Simulation summary

crystal & system & method & remark & change in zero-point energy on adsorption, before reaction [eV] & ΔZPE of reaction (separated reactants → separated products) [eV] \\
\hline
amorphous HfO2 surface with an OH density of 6.7 nm⁻² & reaction O-H* + ZrCl4 → O-ZrCl3* + HCl (first ligand exchange), 1.19 nm² cell & r2SCAN+rVV10 & one patch of a glass that a learned potential made & 0.02 & -0.12 \\